Calculated properties

Calculations on substitutional Cu on the Ga site (CuGa) in wurtzite GaN (P6$_{3}$mc) (charge +1, spin 3/2, about C3v symmetry, nucleus: Ga with 4 N at 1.94 to 1.96 Å, 5.2 Å from the atom with the most spin) with HSE06 (remark: the isotropic part lacks core polarization) yield an isotropic hf interaction constant a of ⁶⁹Ga of -2.88 MHz and an axial hyperfine coupling constant b of ⁶⁹Ga (with A∥ = a + 2b) of -0.07 MHz.